Calculated properties

MACE-MPA-0 (machine-learned potential) gives LaLuAl2O6 (space group R32) ((0001) in-plane biaxial strain of -1.2%) an E(ε) − E(0) of 4.489 meV per atom and a ⟨σ_∥⟩ (tension positive) of -5.733 GPa. MACE-MPA-0 (machine-learned potential) gives Sc4CuAgAl2 (space group P4/mmm) ((001) in-plane biaxial strain of -2%) an E(ε) − E(0) of 4.127 meV per atom and a ⟨σ_∥⟩ (tension positive) of -1.593 GPa. PBEsol gives YSc4N5 (space group R-3m) ((0001) in-plane biaxial strain of -1.5%) an E(ε) − E(0) of 8.067 meV per atom and a ⟨σ_∥⟩ (tension positive) of -7.236 GPa. Vashishta (force field) predicts that ZB indium(III) phosphide ((110) in-plane biaxial strain of +1.2%) has an E(ε) − E(0) of 2.797 meV per atom and a ⟨σ_∥⟩ (tension positive) of 1.468 GPa.